Simulation summary

compound  space group  case  theory  remark  surface energy [J/m²]  measured
BiCuTe2(01-13) surface  P3m1, No. 156  -  r2SCAN meta-GGA  -  0.22  -
CaMnSb3(1 1 1) surface  Pbcm, No. 57  -  r2SCAN meta-GGA  -  0.52  -
O5Rb3Re(1 0 -1) surface  P2_1, No. 4  -  r2SCAN meta-GGA  -  0.17  -
La4Ni3O10  I4/mmm  (001) surface  r2SCAN meta-GGA  -  1.09  -
LaHTe  P-6m2  (10-11) surface  r2SCAN meta-GGA  may be polar  0.75  -
Pd3SeS2  P42/mmc  (001) surface  r2SCAN+rVV10  -  0.93  -
BiLaNi(1 0 0) surface  F-43m, No. 216  spin-restricted  r2SCAN meta-GGA  may be polar  0.87  -
Pt2Sc2SnTe(1 0 3) surface  I-42d, No. 122  -  r2SCAN meta-GGA  -  1.30  -
La5O2Zn2(0 1 1) surface  Ima2, No. 46  -  r2SCAN+rVV10  -  0.97  -
Ba4Bi2O(1 0 1) surface  I4mm, No. 107  -  r2SCAN+rVV10  -  0.63  -
Cs4S2SeTe3(0 1 1) surface  P1, No. 1  -  r2SCAN+rVV10  -  0.28  -
BiNd2O2(1 1 2) surface  Cmce, No. 64  -  r2SCAN+rVV10  -  1.05  -
AsGa4Sb3(1 0 1) surface  I-42m, No. 121  -  r2SCAN+rVV10  -  0.84  -
rock-salt scandium monoxide(1 0 0) surface  -  -  r2SCAN meta-GGA  -  1.08  -
magnesium aluminate (MgAl2O4)  R-3, No. 148  (10-11) slab  r2SCAN meta-GGA  -  1.57  MgAl2O4 (spinel, Fd-3m): mean surface energy = 1.8 J/m² (surface enthalpy, average over faces, derived indirectly, oxide melt solution calorimetry)
As3CV4(20-23) surface  P6_3/mmc, No. 194  -  r2SCAN meta-GGA  -  1.75  -